Compound	System	Functional	Remark	Impurity segregation energy with respect to a substitutional lattice site in bulk WSi2 (negative if bound) [eV]
WSi2 (C11b), (114)[1-10] symmetric tilt GB, Al on W site	X_W substitutional at the GB, distance to GB plane 1.1 Å, one X atom per 0.82 nm²	r2SCAN	not checked against measurements	-1.72